Relaxed structures from a DFT study of the reaction Si-Si + CH3OH → Si-OCH3 + H-Si of one molecule with one Si-Si bond in hydrogenated amorphous silicon carbide (SiC:H) with 42% H (modelled as Si40C44H60)

They can include metastable forms, forms that only their symmetry keeps from distorting, and reference structures, such as a clean host or a free molecule. Many lattices were held, and may come from another functional. Learned potentials proposed many of the starting structures, and made any amorphous part.

A cell of the film after the reaction (45 C, 64 H, 1 O and 40 Si atoms), relaxed in r2SCAN+rVV10:
150
Lattice="11.3069 0.6532 0.2007 0.643 11.8084 0.0345 0.1989 0.0314 11.1319" pbc="T T T"
C 2.054 7.028 0.079
H 3.584 1.871 0.27
C 3.911 2.921 0.373
Si 9.12 5.328 0.373
H 3.156 10.524 0.459
H 11.352 6.243 0.593
C 10.4 12.274 0.573
Si 9.138 2.233 0.829
C 7.196 2.356 0.796
H 1.831 6.226 0.789
Si 1.57 8.676 0.906
Si 5.962 5.571 0.957
H 5.622 7.022 0.969
C 10.973 9.386 1.077
Si 6.617 0.646 1.248
H 0.76 3.217 1.26
C 10.514 6.173 1.295
H 1.373 1.582 1.535
C 7.651 5.194 1.642
H 5.695 10.341 1.696
H 5.26 0.749 1.807
C 1.384 2.604 1.92
H 4.992 4.919 1.867
C 8.359 8.299 1.888
Si 3.072 3.426 1.967
Si 10.243 7.91 2.048
Si 10.157 11.03 2.021
H 10.878 5.541 2.114
H 3.172 0.757 2.238
Si 7.52 3.399 2.326
O 2.544 4.967 2.329
C 8.303 11.486 2.547
C 9.295 2.855 2.587
C 2.228 8.89 2.632
H 10.042 3.636 2.724
H 3.78 6.559 2.749
Si 7.78 6.697 2.73
H 5.209 9.013 2.688
H 2.533 9.943 2.727
C 5.776 9.943 2.718
H 0.91 2.61 2.907
H 3.104 8.287 2.859
Si 7.639 9.767 3.029
C 3.49 0.852 3.28
H 9.437 2.085 3.345
C 3.188 5.803 3.267
H 0.618 6.324 3.258
Si 4.49 2.504 3.53
H 5.617 5.9 3.514
C 6.459 2.554 3.587
H 5.601 7.655 3.63
H 8.89 6.448 3.7
C 6.222 6.774 3.757
C 11.17 7.712 3.784
Si 0.832 8.688 3.83
C 10.976 10.79 3.787
H 2.565 1.013 3.86
H 3.85 5.229 3.925
H 2.443 6.301 3.895
Si 4.978 11.139 3.94
H 11.588 11.683 4.021
Si 7.147 0.799 4.067
H 8.086 4.873 4.583
H 4.04 10.332 4.777
C 8.175 9.688 4.931
C 6.275 11.898 5.014
H 1.347 4.693 5.114
H 9.362 1.396 5.186
H 1.397 8.806 5.205
Si 9.731 10.776 5.239
C 4.507 3.089 5.29
Si 6.388 3.361 5.285
C 8.523 0.714 5.369
H 1.238 2.974 5.489
C 7.503 4.853 5.521
Si 6.756 6.559 5.51
Si 10.555 7.239 5.625
C 1.529 3.95 5.902
Si 8.451 8.087 5.873
Si 4.983 1.436 6.115
Si 6.865 10.523 6.087
H 9.564 3.394 6.167
H 2.661 0.828 6.316
Si 3.331 3.997 6.357
H 11.67 7.899 6.357
H 5.804 9.505 6.36
H 3.684 5.436 6.506
H 5.629 6.721 6.463
C 6.587 2.172 6.692
Si 8.874 4.57 6.778
C 3.515 0.703 6.998
H 11.022 9.591 7.016
C 10.304 10.415 7.018
H 0.855 11.811 7.023
Si 7.865 0.919 7.136
C 10.222 5.881 7.093
H 4.289 11.436 7.165
H 11.212 2.59 7.317
Si 0.459 4.259 7.423
H 2.724 8.053 7.509
H 3.456 3.398 7.708
C 8.46 8.226 7.742
C 7.528 11.218 7.732
H 5.572 4.373 7.848
H 3.226 1.134 7.957
Si 11.141 11.74 8.03
Si 6.49 3.229 8.117
C 11.193 3.227 8.203
H 7.477 7.983 8.159
Si 8.847 9.936 8.175
H 11.603 8.521 8.266
C 8.143 4.053 8.421
H 6.646 6.328 8.366
H 3.26 10.685 8.479
Si 9.753 7.092 8.58
C 2.843 7.985 8.602
C 9.097 1.072 8.706
H 0.648 2.157 8.677
H 3.905 7.763 8.79
C 1.495 4.92 8.917
H 4.661 2.254 9.037
H 2.391 4.292 8.968
Si 9.547 2.973 9.084
C 11.306 7.992 9.185
C 5.712 2.069 9.316
Si 2.456 9.732 9.255
Si 6.556 12.007 9.255
Si 7.406 5.527 9.35
Si 1.701 6.721 9.411
C 11.96 10.878 9.441
H 5.216 11.37 9.353
H 0.875 4.575 9.766
H 5.099 5.08 9.979
C 9.234 9.853 10.015
C 8.745 6.592 10.165
H 0.94 0.882 10.264
Si 10.964 9.466 10.26
Si 9.271 11.721 10.338
C 6.061 4.831 10.45
H 3.619 3.453 10.652
Si 1.002 11.367 10.665
C 9.91 3.624 10.837
H 6.846 8.606 10.761
C 7.456 11.645 10.813
Si 5.923 2.991 10.902
H 11.008 3.662 10.907
Si 8.302 8.394 11.008
H 7.275 10.588 11.003
C 2.445 10.191 11.102
H 3.358 7.086 11.159

A cell of the film with the gas or its products, at a minimum along the reaction's path (45 C, 64 H, 1 O and 40 Si atoms), relaxed in r2SCAN+rVV10:
150
Lattice="11.2553 -0.079 0.1815 -0.0796 11.4437 -0.0946 0.1815 -0.0948 11.2771" pbc="T T T"
C 0.764 2.963 0.144
H 6.916 3.698 0.102
Si 0.327 6.761 0.124
C 3.944 9.444 0.068
H 10.158 9.355 0.112
Si 8.101 10.704 0.132
H 6.023 7.652 0.184
C 1.94 5.878 0.41
H 5.495 2.733 0.486
H 9.521 5.532 0.636
C 1.642 0.049 0.695
C 6.504 2.976 0.814
H 1.541 8.833 0.803
H 3.244 3.576 0.925
H 2.649 6.455 1.014
Si 7.802 1.594 1.068
C 9.329 2.778 1.146
Si 1.887 4.16 1.058
H 4.218 9.579 1.123
H 4.368 1.605 1.295
Si 8.762 7.929 1.262
Si 10.954 11.219 1.285
H 7.572 5.715 1.449
Si 10.96 2.009 1.641
H 8.975 3.642 1.725
C 10.616 7.579 1.66
C 7.966 9.621 1.718
H 6.396 3.503 1.773
H 6.906 9.369 1.872
H 11.127 8.465 2.041
C 7.753 6.577 2.103
C 4.119 1.352 2.325
Si 2.314 0.687 2.351
H 6.771 6.948 2.411
H 10.589 6.868 2.5
H 5.322 10.319 2.564
H 0.412 4.947 2.828
C 7.344 0.902 2.85
C 0.819 1.821 2.908
H 3.965 4.125 2.85
C 1.46 4.594 2.857
H 8.258 6.212 3.007
Si 5.488 0.285 3.113
H 2.063 5.464 3.138
Si 8.43 10.848 3.097
C 10.379 10.767 3.062
Si 4.237 2.823 3.501
H 8.504 3.35 3.605
H 9.614 8.104 3.905
H 2.051 10.024 3.874
C 1.961 11.115 3.859
Si 7.487 2.35 4.017
Si 1.399 3.138 3.997
Si 0.316 0.473 4.084
H 5.912 5.841 4.265
C 5.812 3.069 4.423
Si 10.083 9.42 4.403
H 6.86 8.196 4.721
C 2.947 2.406 4.789
C 4.978 0.269 4.95
C 8.563 10.356 4.915
H 9.777 4.662 5.135
H 3.187 5.337 5.131
Si 3.106 0.531 5.215
Si 5.643 4.75 5.236
H 5.173 10.733 5.249
H 0.81 8.578 5.46
Si 7.527 9.065 5.733
Si 5.808 1.745 5.786
C 7.757 1.804 5.798
C 3.862 4.946 5.907
H 10.177 6.62 5.878
C 11.124 8.997 5.913
C 10.928 1.05 5.998
Si 11.302 2.975 6.003
Si 9.075 0.417 6.132
C 9.835 4.137 6.095
H 0.128 9.982 6.29
Si 3.188 3.251 6.405
Si 8.193 3.457 6.634
H 3.898 5.715 6.686
H 4.336 8.322 6.651
C 6.743 4.797 6.757
H 10.092 4.9 6.837
H 6.176 10.956 6.783
Si 10.143 7.686 6.909
C 6.497 9.936 6.94
H 2.429 9.001 7.015
C 2.541 0.242 7.053
C 1.421 3.049 7.184
C 8.332 8.068 7.185
C 4.769 2.337 7.25
Si 0.982 1.196 7.367
H 2.739 7.286 7.619
Si 7.251 6.494 7.75
Si 5.18 8.979 7.682
C 8.773 11.296 7.794
H 0.124 6.097 7.926
H 8.563 2.98 7.982
Si 5.671 3.817 8.046
Si 2.568 10.085 8.002
H 1.206 3.591 8.115
H 8.082 0.561 8.162
Si 3.939 0.86 8.18
Si 7.827 9.759 8.198
H 6.768 1.572 8.396
H 2.283 5.83 8.412
H 9.692 0.146 8.495
C 10.913 6.954 8.476
H 8.476 4.535 8.621
C 2.644 6.848 8.62
H 10.445 9.69 8.553
C 4.331 10.453 8.578
C 5.865 7.473 8.707
H 3.449 4.358 8.912
H 6.704 3.507 9.022
C 8.201 5.502 9.03
C 0.433 0.825 9.154
C 4.469 4.663 9.161
Si 4.375 6.502 9.348
Si 1.11 7.704 9.345
H 10.773 1.323 9.523
C 6.862 1.414 9.468
H 3.191 2.69 9.49
C 1.515 9.544 9.485
H 8.29 2.744 9.607
H 10.23 3.1 9.623
Si 11.184 10.421 9.61
H 6.85 0.356 9.66
C 3.304 1.639 9.769
Si 9.636 6.334 9.759
H 7.543 5.3 9.89
H 6.032 1.907 9.967
O 8.116 1.852 9.953
C 7.084 9.855 10.039
H 4.684 4.237 10.15
H 9.203 8.569 10.198
Si 5.208 10.356 10.239
Si 6.947 8.022 10.267
H 4.087 1.634 10.533
Si 1.66 1.333 10.584
C 8.75 7.683 10.642
H 2.542 5.733 10.683
H 4.399 6.679 10.807
Si 10.573 3.502 11.013
H 5.321 0.198 11.065
C 10.44 5.328 11.105
H 4.155 8.272 11.162
Si 2.314 9.777 11.196
C 10.184 10.323 11.172

A cell of the film with the gas or its products, at a minimum along the reaction's path (45 C, 64 H, 1 O and 40 Si atoms), relaxed in r2SCAN+rVV10:
150
Lattice="11.2553 -0.079 0.1815 -0.0796 11.4437 -0.0946 0.1815 -0.0948 11.2771" pbc="T T T"
C 0.799 2.954 0.046
Si 0.369 6.785 0.026
H 8.229 0.472 0.148
H 5.995 7.608 0.071
H 6.2 0.969 0.19
C 1.962 5.895 0.373
H 9.554 5.577 0.481
C 1.634 0.038 0.571
H 1.5 8.83 0.649
H 6.804 4.617 0.703
H 3.274 3.612 0.863
Si 1.904 4.163 0.988
H 2.643 6.456 1.023
H 4.201 9.602 0.981
H 4.345 1.755 1.175
H 5.543 3.519 1.23
Si 8.803 7.934 1.195
Si 10.936 11.203 1.152
Si 7.812 2.537 1.344
C 9.549 3.141 1.389
C 6.532 3.908 1.495
Si 11.005 2.015 1.567
C 10.655 7.583 1.573
C 7.978 9.626 1.617
H 6.926 9.346 1.771
H 6.797 6.653 1.975
H 11.169 8.454 1.981
H 9.656 4.005 2.058
H 8.253 5.651 2.056
Si 2.33 0.68 2.224
C 4.115 1.435 2.195
C 7.869 6.665 2.185
H 5.436 10.468 2.313
H 6.429 4.465 2.421
H 10.62 6.847 2.393
C 7.385 1.102 2.667
C 0.857 1.786 2.806
C 1.456 4.574 2.792
H 0.415 4.941 2.766
Si 5.525 0.409 2.937
H 3.928 4.177 2.876
C 10.373 10.776 2.941
Si 8.442 10.942 2.94
H 2.067 5.433 3.089
H 7.992 6.918 3.243
Si 4.211 2.847 3.456
H 8.433 3.485 3.666
H 2.086 9.994 3.736
C 1.98 11.084 3.72
H 9.594 8.13 3.788
Si 1.391 3.105 3.915
Si 0.328 0.441 3.973
Si 7.466 2.417 4.022
H 5.934 5.812 4.323
Si 10.043 9.447 4.284
C 5.773 3.049 4.405
H 6.877 8.184 4.573
C 2.93 2.373 4.717
C 5.001 0.258 4.781
C 8.524 10.398 4.795
H 5.2 10.696 5.009
Si 3.115 0.495 5.084
H 9.753 4.63 5.091
H 3.202 5.343 5.191
Si 5.643 4.696 5.264
H 0.767 8.573 5.297
Si 7.52 9.049 5.6
Si 5.797 1.694 5.721
C 7.744 1.792 5.75
H 10.164 6.606 5.766
C 11.094 8.999 5.781
C 10.908 1.002 5.904
Si 11.293 2.932 5.919
C 3.873 4.886 5.934
C 9.842 4.101 6.046
Si 9.035 0.421 6.077
H 0.125 9.971 6.163
Si 3.179 3.183 6.35
H 4.335 8.161 6.502
Si 8.232 3.394 6.646
H 6.07 10.864 6.636
C 6.765 4.687 6.761
H 10.121 4.857 6.787
H 3.924 5.592 6.765
Si 10.133 7.68 6.791
C 6.449 9.866 6.798
C 2.521 0.162 6.909
H 2.389 8.878 6.853
C 1.408 2.988 7.097
C 8.32 8.05 7.075
C 4.741 2.239 7.176
Si 0.97 1.134 7.252
H 2.737 7.027 7.501
Si 5.159 8.856 7.526
Si 7.252 6.411 7.679
H 0.093 6.074 7.805
Si 2.545 9.985 7.818
C 8.678 -0.056 7.869
H 8.65 2.88 7.977
H 1.18 3.515 8.034
Si 5.744 3.606 8.04
H 7.835 0.609 8.127
Si 3.923 0.744 8.058
Si 7.753 9.757 8.088
H 2.273 5.657 8.446
C 10.914 6.946 8.356
H 10.396 9.726 8.383
C 4.295 10.318 8.389
H 9.473 0.242 8.544
C 2.66 6.687 8.542
H 8.464 4.445 8.637
C 5.857 7.393 8.593
H 6.806 2.943 8.802
C 0.418 0.788 9.045
C 8.205 5.444 8.98
H 2.957 2.554 9.105
Si 1.139 7.649 9.218
C 4.728 4.557 9.277
Si 4.411 6.392 9.265
C 1.516 9.496 9.319
H 10.765 1.302 9.402
H 3.741 4.099 9.375
Si 11.186 10.373 9.462
C 3.236 1.604 9.58
Si 9.642 6.326 9.648
H 6.687 1.061 9.738
H 10.008 2.936 9.819
H 7.562 5.28 9.86
C 7.037 9.806 9.908
Si 5.143 10.281 10.047
Si 6.916 7.969 10.148
H 9.188 8.525 10.099
H 5.213 4.371 10.247
H 4.026 1.867 10.284
Si 1.646 1.311 10.466
H 5.787 2.317 10.626
C 8.726 7.653 10.563
H 4.974 0.153 10.715
C 6.612 1.6 10.684
H 2.617 5.775 10.672
H 4.385 6.663 10.707
O 7.824 2.237 10.974
Si 10.596 3.561 11.023
C 10.496 5.374 10.972
Si 2.296 9.76 11.046
H 4.118 8.216 11.099
C 10.254 10.175 11.051
C 4.098 9.302 11.217
Si 8.359 10.377 11.217
H 10.531 9.137 11.273

A cell of the film after the reaction (45 C, 64 H, 1 O and 40 Si atoms), relaxed in r2SCAN+rVV10:
150
Lattice="11.2553 -0.079 0.1815 -0.0796 11.4437 -0.0946 0.1815 -0.0948 11.2771" pbc="T T T"
Si 0.38 6.754 0.015
C 0.717 2.946 0.058
H 5.974 7.688 0.085
C 1.965 5.83 0.318
H 8.385 0.41 0.433
H 9.561 5.562 0.531
C 1.625 0.048 0.604
H 6.844 4.43 0.622
H 1.741 8.808 0.653
H 3.181 3.509 0.916
H 2.687 6.391 0.92
Si 1.839 4.131 0.996
H 4.296 10.117 0.99
H 4.406 1.664 1.218
C 9.329 2.939 1.168
H 5.455 3.556 1.236
Si 8.825 7.899 1.226
Si 10.95 11.175 1.175
Si 7.563 2.276 1.357
Si 10.901 1.98 1.537
C 6.492 3.82 1.469
C 10.695 7.578 1.57
C 7.983 9.573 1.648
H 9.298 3.844 1.796
H 6.925 9.296 1.767
H 11.214 8.467 1.935
H 6.838 6.585 1.953
H 8.301 5.601 2.091
C 4.109 1.395 2.239
C 7.902 6.612 2.203
Si 2.295 0.709 2.251
H 6.502 4.452 2.352
H 10.693 6.869 2.413
H 5.384 10.374 2.527
H 0.328 4.939 2.745
C 7.306 1.012 2.784
C 0.775 1.819 2.802
C 1.379 4.599 2.778
H 3.897 4.163 2.854
C 10.359 10.77 2.957
Si 8.416 10.896 2.966
Si 5.468 0.346 3.061
H 1.973 5.475 3.059
H 7.981 6.871 3.263
Si 4.187 2.845 3.46
H 8.458 3.386 3.653
H 9.621 8.115 3.804
H 2.039 10.035 3.759
C 1.939 11.126 3.752
Si 1.327 3.139 3.912
Si 0.288 0.471 3.983
Si 7.432 2.387 4.06
H 5.901 5.833 4.297
Si 10.055 9.439 4.3
C 5.747 3.068 4.42
H 6.847 8.185 4.592
C 2.876 2.41 4.715
C 8.524 10.375 4.795
C 4.93 0.285 4.89
Si 3.056 0.538 5.129
H 3.152 5.37 5.124
H 9.662 4.656 5.151
H 5.11 10.736 5.168
Si 5.595 4.732 5.251
H 0.783 8.603 5.342
Si 7.521 9.041 5.607
Si 5.742 1.741 5.77
C 7.693 1.789 5.795
H 10.232 6.593 5.778
C 11.094 9.007 5.811
C 10.878 1.037 5.901
Si 11.236 2.966 5.928
C 3.811 4.937 5.89
Si 9.027 0.415 6.048
C 9.763 4.112 6.097
H 0.096 9.986 6.198
Si 3.118 3.241 6.341
H 4.357 8.256 6.513
Si 8.14 3.41 6.675
H 3.854 5.672 6.698
H 6.184 10.918 6.655
C 6.687 4.742 6.774
H 10.047 4.862 6.843
Si 10.143 7.665 6.8
C 6.504 9.9 6.819
H 2.432 8.974 6.852
C 2.484 0.227 6.951
C 1.353 3.034 7.105
C 8.326 8.023 7.063
C 4.677 2.334 7.199
Si 0.93 1.177 7.279
H 2.697 7.206 7.45
Si 5.177 8.947 7.541
Si 7.223 6.45 7.685
C 8.711 11.307 7.708
Si 2.577 10.053 7.846
H 0.09 6.091 7.86
H 8.512 2.906 8.012
H 1.13 3.575 8.035
H 7.955 0.51 8.085
Si 3.893 0.832 8.08
Si 5.601 3.749 8.066
Si 7.831 9.728 8.075
H 2.281 5.758 8.292
H 9.614 0.168 8.431
C 10.891 6.961 8.393
H 10.466 9.686 8.425
C 4.337 10.434 8.376
C 2.627 6.788 8.46
H 8.421 4.482 8.62
C 5.851 7.469 8.609
H 6.571 3.179 8.966
C 8.169 5.474 8.988
C 0.407 0.794 9.076
H 2.975 2.629 9.214
H 3.51 4.318 9.222
Si 1.137 7.681 9.228
H 7.093 1.41 9.25
C 4.535 4.698 9.269
Si 4.339 6.545 9.263
C 1.579 9.521 9.354
H 10.743 1.278 9.46
Si 11.233 10.368 9.496
C 3.234 1.652 9.642
H 10.14 3.049 9.6
Si 9.615 6.329 9.677
H 8.053 2.773 9.863
H 7.511 5.306 9.856
C 7.135 9.859 9.902
Si 5.311 10.54 9.983
H 8.657 1.124 10.06
C 7.751 1.743 10.053
H 9.204 8.51 10.148
Si 6.917 8.028 10.166
H 4.047 1.867 10.345
H 4.913 4.38 10.251
H 5.462 0.519 10.402
Si 1.629 1.325 10.501
H 2.57 5.657 10.595
C 8.713 7.648 10.602
H 4.229 6.961 10.669
Si 10.548 3.529 10.941
C 10.472 5.351 10.996
Si 2.401 9.827 11.062
C 10.305 10.127 11.077
O 7.042 1.634 11.244
H 4.449 8.611 11.246
C 4.254 9.688 11.247
H 10.593 9.088 11.269
Si 8.428 10.345 11.272

A cell of the film after the gas was taken out (44 C, 60 H and 40 Si atoms), relaxed in r2SCAN+rVV10:
144
Lattice="11.2553 -0.079 0.1815 -0.0796 11.4437 -0.0946 0.1815 -0.0948 11.2771" pbc="T T T"
C 4.032 9.732 0.035
C 0.718 2.957 0.134
Si 0.327 6.744 0.122
H 10.169 9.346 0.096
Si 8.128 10.715 0.099
H 6.021 7.728 0.184
C 6.555 2.781 0.449
C 1.936 5.862 0.432
C 1.622 0.056 0.688
H 9.512 5.528 0.656
H 1.697 8.816 0.764
H 3.183 3.529 0.962
Si 7.828 1.546 1.086
Si 1.841 4.146 1.069
H 2.631 6.429 1.061
H 4.269 9.936 1.086
C 9.3 2.772 1.169
Si 8.763 7.948 1.242
H 4.385 1.649 1.292
H 6.327 3.475 1.273
Si 10.945 11.216 1.284
H 7.523 5.759 1.396
Si 10.937 2.006 1.648
C 10.624 7.606 1.637
H 8.916 3.632 1.735
C 7.965 9.645 1.705
H 6.901 9.394 1.839
H 11.144 8.501 1.984
C 7.755 6.588 2.078
Si 2.305 0.704 2.34
C 4.122 1.377 2.316
H 6.799 6.971 2.446
H 10.605 6.923 2.5
H 5.327 10.331 2.598
H 0.356 4.941 2.842
C 7.334 0.919 2.854
C 0.801 1.821 2.908
H 3.951 4.15 2.852
C 1.407 4.597 2.865
H 8.288 6.172 2.943
Si 5.475 0.305 3.123
H 2.007 5.47 3.139
C 10.368 10.763 3.067
Si 8.427 10.852 3.116
Si 4.225 2.849 3.507
H 8.493 3.377 3.617
C 1.953 11.128 3.844
H 9.594 8.116 3.908
H 2.055 10.038 3.863
Si 7.475 2.38 4.033
Si 1.369 3.141 4.003
Si 0.3 0.472 4.087
C 5.797 3.084 4.438
H 5.997 5.857 4.435
Si 10.08 9.423 4.42
H 6.912 8.166 4.712
C 2.926 2.425 4.785
C 4.961 0.287 4.954
C 8.566 10.364 4.954
Si 3.087 0.545 5.204
H 9.728 4.658 5.189
H 3.225 5.396 5.217
H 5.146 10.744 5.243
Si 5.663 4.724 5.338
H 0.804 8.54 5.449
Si 7.544 9.037 5.745
Si 5.79 1.756 5.802
C 7.738 1.822 5.807
H 10.149 6.609 5.885
C 11.129 8.973 5.916
C 10.896 1.041 6.01
Si 11.279 2.971 6.012
C 3.879 4.941 5.976
C 9.819 4.128 6.143
Si 9.032 0.454 6.179
H 0.154 9.954 6.289
Si 3.168 3.252 6.415
H 4.341 8.27 6.629
Si 8.207 3.418 6.726
H 6.155 10.921 6.728
H 3.938 5.662 6.796
C 6.747 4.711 6.879
H 10.09 4.884 6.887
Si 10.138 7.67 6.922
C 6.49 9.913 6.918
C 2.502 0.223 7.025
H 2.435 8.949 6.998
C 1.4 3.042 7.181
C 8.337 8.067 7.22
C 4.714 2.328 7.253
Si 0.958 1.187 7.357
H 2.73 7.095 7.597
Si 5.171 8.956 7.653
Si 7.233 6.458 7.814
H 0.109 6.062 7.931
C 8.699 0.009 7.976
Si 2.56 10.058 7.959
Si 3.907 0.837 8.144
H 8.593 2.905 8.064
H 1.178 3.58 8.112
Si 5.715 3.653 8.169
Si 7.801 9.814 8.201
H 7.85 0.654 8.27
H 2.298 5.693 8.511
C 10.903 6.919 8.484
H 10.405 9.744 8.517
C 4.324 10.45 8.492
H 9.512 0.303 8.63
C 2.654 6.731 8.629
C 5.852 7.487 8.717
H 8.332 4.444 8.809
H 6.692 2.869 8.965
C 0.427 0.818 9.147
C 8.133 5.464 9.133
H 2.939 2.634 9.25
Si 1.127 7.659 9.339
C 4.762 4.659 9.431
Si 4.397 6.493 9.39
H 10.772 1.32 9.519
C 1.522 9.52 9.457
H 3.801 4.172 9.62
Si 11.188 10.414 9.589
C 3.234 1.674 9.697
H 10.086 3.035 9.663
Si 9.609 6.315 9.773
H 7.501 5.38 10.031
C 7.096 9.917 10.009
Si 5.282 10.548 10.102
H 9.214 8.573 10.166
Si 6.937 8.08 10.253
H 4.041 1.927 10.39
H 5.321 4.502 10.365
H 5.483 0.521 10.592
Si 1.638 1.335 10.58
C 8.739 7.706 10.621
H 2.562 5.732 10.717
H 4.308 6.856 10.816
H 7.226 3.263 10.936
Si 10.514 3.485 11.015
C 10.425 5.318 11.119
H 4.383 8.561 11.184
Si 2.361 9.82 11.158
C 10.198 10.314 11.157
H 5.799 2.309 11.325

A cell of the film with the gas or its products, at a minimum along the reaction's path (45 C, 64 H, 1 O and 40 Si atoms), relaxed in r2SCAN+rVV10:
150
Lattice="11.2553 -0.079 0.1815 -0.0796 11.4437 -0.0946 0.1815 -0.0948 11.2771" pbc="T T T"
Si 0.315 6.754 0.035
C 4.058 9.7 -0.007
C 0.74 2.964 0.068
H 6.025 7.773 0.085
H 10.182 9.351 0.117
H 5.539 2.61 0.23
C 1.93 5.868 0.324
C 1.648 0.056 0.629
H 9.502 5.534 0.58
C 6.485 2.906 0.683
H 1.704 8.82 0.736
H 3.221 3.55 0.858
H 2.63 6.45 0.932
Si 1.874 4.158 0.98
H 4.315 9.945 1.031
C 9.291 2.739 1.083
Si 7.729 1.541 1.169
H 4.403 1.573 1.242
Si 8.745 7.947 1.159
Si 10.967 11.221 1.232
H 7.51 5.747 1.298
Si 10.952 2.012 1.573
H 6.255 3.487 1.589
H 8.918 3.636 1.601
C 10.609 7.595 1.559
C 7.949 9.629 1.616
H 6.887 9.381 1.767
H 11.128 8.484 1.924
C 7.737 6.577 1.98
Si 2.314 0.696 2.282
C 4.131 1.339 2.272
H 6.776 6.96 2.337
H 10.585 6.898 2.411
H 5.321 10.29 2.602
H 0.413 4.979 2.75
C 0.815 1.831 2.829
H 3.974 4.12 2.764
C 1.455 4.609 2.773
C 7.308 0.881 2.884
H 8.26 6.163 2.852
H 2.074 5.47 3.048
Si 8.418 10.815 3.017
C 10.374 10.771 2.993
Si 5.462 0.268 3.115
Si 4.234 2.827 3.436
H 8.517 3.293 3.568
H 9.601 8.107 3.813
H 2.037 10.038 3.809
C 1.946 11.129 3.787
Si 1.387 3.157 3.913
Si 0.3 0.488 4.007
Si 7.469 2.345 4.022
H 5.935 5.851 4.262
Si 10.08 9.416 4.323
C 5.798 3.08 4.38
H 6.836 8.184 4.634
C 2.926 2.424 4.709
C 8.548 10.34 4.819
C 4.943 0.288 4.931
H 9.741 4.658 4.963
Si 3.075 0.548 5.148
H 3.187 5.388 5.091
Si 5.634 4.752 5.216
H 5.121 10.754 5.244
H 0.755 8.414 5.281
Si 7.516 9.044 5.645
Si 5.765 1.77 5.759
C 7.714 1.818 5.814
H 10.141 6.606 5.78
C 11.145 8.926 5.801
C 10.895 1.084 5.891
Si 11.27 2.995 5.897
C 9.803 4.162 5.937
C 3.846 4.96 5.861
Si 9.032 0.435 6.018
H 0.299 9.872 6.15
Si 3.145 3.269 6.327
H 4.336 8.354 6.532
Si 8.201 3.493 6.596
H 10.076 4.941 6.657
H 3.894 5.705 6.66
H 6.22 10.979 6.673
C 6.717 4.777 6.75
Si 10.12 7.651 6.827
C 6.507 9.952 6.841
H 2.426 8.993 6.944
C 2.505 0.244 6.962
C 1.372 3.06 7.094
C 8.305 8.034 7.109
C 4.691 2.367 7.179
H 9.957 10.401 7.202
Si 0.955 1.195 7.276
H 2.703 7.206 7.499
C 9.099 10.99 7.516
Si 5.171 9.015 7.569
Si 7.206 6.489 7.71
H 8.709 3.111 7.919
H 0.097 6.055 7.858
Si 2.565 10.089 7.918
H 1.155 3.604 8.023
Si 5.639 3.764 8.03
Si 3.903 0.876 8.083
Si 7.835 9.771 8.086
H 2.299 5.757 8.345
H 9.56 0.198 8.376
H 7.68 1.288 8.418
C 10.885 6.915 8.398
C 4.333 10.496 8.436
C 2.63 6.793 8.513
C 5.839 7.536 8.623
H 8.267 4.484 8.727
H 10.477 9.53 8.653
H 6.587 3.126 8.915
C 0.473 0.786 9.069
C 8.085 5.502 9.055
H 2.954 2.67 9.214
H 3.591 4.318 9.248
C 4.608 4.721 9.254
Si 4.363 6.563 9.285
Si 1.111 7.677 9.257
H 10.831 1.301 9.406
C 1.563 9.518 9.429
C 7.812 1.546 9.468
C 3.258 1.706 9.643
H 8.012 2.604 9.568
H 10.186 3.071 9.566
Si 11.217 10.39 9.592
Si 9.584 6.328 9.686
H 7.442 5.432 9.947
C 7.121 9.972 9.906
O 8.947 0.857 9.966
H 6.917 1.281 10.029
H 9.241 8.597 10.116
Si 5.279 10.539 10.054
H 5.019 4.425 10.23
Si 6.946 8.126 10.157
H 4.076 1.954 10.325
Si 1.666 1.331 10.514
C 8.74 7.727 10.537
H 9.359 1.455 10.62
H 2.537 5.732 10.6
H 5.392 0.481 10.662
H 4.288 6.892 10.718
Si 10.56 3.511 10.939
C 10.407 5.33 11.037
Si 2.39 9.808 11.12
H 4.394 8.526 11.179
C 10.211 10.311 11.15
H 7.161 3.499 11.269
Si 8.312 10.671 11.311
